First-principles data

## amorphous SiO2 with 4.1 OH per nm², etch step (*O)3Si(OH) + H2O(g) → (*O)2Si(OH)2 + *OH (H2O breaking the Si-O back bond, with a neighbouring group of the surface as the proton's relay), at the Si that starts bonded to O at 1.59, O at 1.62, O at 1.64 and O at 1.65 Å, whose 1.65 Å bond breaks, 1.45 nm² cell
r2SCAN+rVV10 results
remark: one patch of a glass that a learned potential made; one site of one small amorphous model; the surface is metastable, as it has a lower form
Si-O distance at the transition state (a bond that the reaction forms): 1.78 Å
O-H distance at the transition state (a bond that the reaction forms, shorter of two): 1.06 Å
O-H distance at the transition state (a bond that the reaction forms, longer of two): 1.21 Å
O-H distance at the transition state (a bond that the reaction breaks, shorter of two): 1.25 Å
O-H distance at the transition state (a bond that the reaction breaks, longer of two): 1.42 Å
silicon–oxygen separation in the transition state for the bond that breaks: 1.92 Å